Computed values

Sr₂LaVO₃N₂(100) [P2₁/c, monoclinic] was studied in r2SCAN (remark: on (100), next to O and Sr), where its DFT-r2SCAN reaction barrier for H₂ dissociation starting from the free molecule and clean surface equals 0.23 eV, its Ea(H₂* dissociation, r2SCAN) equals 0.36 eV, its energy of the H₂ dissociation transition state with the r2SCAN functional equals 0.23 eV and its r2SCAN dissociative adsorption energy of H₂ (adjacent fragments) equals 0.09 eV.
Ni₇PtGa₁₆S₃₂ [C2/m, monoclinic] was studied in r2SCAN+U+rVV10, where its bulk elastic modulus equals 45 GPa.